Calculated properties

formula & system & functional & remark & decadic logarithm of the Eyring–Polanyi rate per bond in s⁻¹ at 25 °C with etchant at 1 mol dm⁻³ \\
\hline
aqueous cleavage of the Ge-O bond of Ge(GeH3)3-OH (a cluster model of germanium) by F⁻ & 3 further explicit waters, etchant at 1 mol/L, associative path & LC-ωPBE-D3(BJ)/SMD//B3LYP-D4 & this method missed its lab check; rough, as its top isn't a saddle & -1.8 \\